First-principles data

HSE run on SrV0.25Ge0.75O3 (Pm-3m, #221), random solid solution finished: calculated band gap = 2.45 eV
r²SCAN run on Pb2Ti4O9F2 (C2/m), (010) surface, ending in Pb2Ti4O9F2 over Pb2Ti4O9F2 finished: outer atoms move out from slab middle (Ti) = -0.14 Å, outer atoms move out from slab middle (F) = 0.15 Å, outer atoms move out from slab middle (Pb) = -0.10 Å
r2SCAN with HSE06 band edges run on stannite copper cadmium tin sulfide (I-42m, #121), Sn(Cu), Δμ at the growth limit of lowest defect ΔH_f (remark: further charges may be stable) finished: formation energy with Fermi level in mid gap = 1.52 eV
r2SCAN+rVV10 run on MgMnSb2S4Br2 (C2/m, #12) finished: net moment = 0.00 μB per atom
r²SCAN run on 2H delafossite YCuO2, V(Y)^{0}, Y-rich chemical potentials finished: defect formation energy = 11.42 eV
HSE run on In2TeS4 (101) surface (I4/m, #87), S-terminated, with In, S and Te beneath, from the bulk band edges finished: ionization potential = 6.44 eV
HSE run on WO3 (P21/c), interstitial Co finished: transition level above valence band (+4/+3) = 0.36 eV, transition level below conduction band (+4/+3) = 2.71 eV, transition level above valence band (+3/+2) = 0.80 eV, transition level below conduction band (+3/+2) = 2.27 eV
r2SCAN+rVV10 run on hexagonal sodium bismuthide (10-10) surface (P63/mmc, #194), terminated by half a plane of Na, with Na2Bi beneath finished: outer atoms move out from slab middle (Na) = -0.07 Å